Calculated properties

Formula	Symmetry	System	measured	Method	Result
YBiO₄	P4/nbm	-	-	the study of doping limits (r²SCAN, against HSE06's band edges)	p-type doping limit above the valence-band top 1.22 eV; n-type doping limit below the conduction-band bottom -0.26 eV
Gd₂Th₂UO₁₀	R3̄m	-	-	DFT-HSE06	calculated band gap 2.99 eV
ScWN₃	R3c	Hᵢ center	-	the study of a defect (r²SCAN, against HSE06's band edges)	defect's formation energy in mid-gap, under the growth that favours it 0.10 eV
B₄AsP₃	P4̄3m	-	-	r²SCAN+rVV10	volume 12.1 Å³ per atom
stannite Cu₂HgSnS₄	-	-	-	r²SCAN+rVV10	volume 21.0 Å³ per atom
pentaniobium trisilicide (Nb₅Si₃)	I4/mcm	(211) face	-	DFT-r2SCAN	surface energy 2.63 J/m²
barium indate (Ba₂In₂O₅)	Pbam	-	-	r²SCAN+U	energy of formation -2.38 eV per atom
pertechnetyl fluoride (TcO₃F)	P2₁/c	-	-	r²SCAN+rVV10	depth of the self-trapped hole's level 1.47 eV; hole self-trapping energy 0.53 eV
KTcN2	Cmce	-	-	r²SCAN+rVV10	volume 17.8 Å³ per atom
LaY2TaO7	Cmcm	-	-	DFT-HSE06	volume 13.6 Å³ per atom
Ni3B	Pnma	-	formation enthalpy = -88.9 kJ/mol (orthorhombic, 298 K)	r²SCAN+rVV10	energy of formation -0.25 eV per atom
LiHgVO₄	Imma	-	-	r²SCAN+U	density 6.24 g/cm³
Mg2Ti3N2	R-3m	(0001) surface	-	DFT-r2SCAN	adsorption energy of whole H2O in r2SCAN -0.40 eV
WIr(010) surface	Pnma	-	-	DFT-r2SCAN	surface energy 2.73 J/m²
B₃C₂₆N₃	R3m	-	-	r²SCAN+D4	net moment 0.00 μB per atom
Na₂HfTe₃	C2/m	-	-	DFT-HSE06	calculated least direct gap 1.76 eV